First-principles data

RPBE ΔSCF on r2SCAN+rVV10 geometries run on bare Ru(0001), C atom (bonded to H and 2 C, and to Ru of the surface; one of 3 alike) of intact adsorbed benzene, coverage 0.99 per nm² (remark: its lab check passed, but had no case like this) finished: C 1s core-level binding energy relative to E_F (calibrated against one experimental peak) = 284.23 eV
r2SCAN ΔSCF on r2SCAN+rVV10 geometries run on hydroxylated α-cristobalite SiO2(101) (single silanols, 4.9 OH/nm²), Ta atom (in C6H21HfN3O4Ta; bonded to 4 O, and to 2 O of the surface) of the adsorbed product of the step Ta-O-H* + Hf(NMe2)4 → Ta-O-Hf(NMe2)3* + HNMe2 (earlier: TaCl5 binds at O-H and loses Cl as HCl, then H2O replaces the grafted group's Cl with OH, releasing HCl (four times)), coverage 0.61 per nm² (remark: not checked against measurements; the product may have lower forms; less sure, as electrons probably drifted into a level that the hole pulls down; less sure for a transition metal in a compound) finished: Ta 4f7/2 chemical shift referenced to the tantalum atom bonded to 5 Cl in the free TaCl5 molecule = -2.03 eV, screening term in ΔE_B(Ta 4f7/2) relative to Ta bound to 5 Cl in TaCl5(g) = -0.32 eV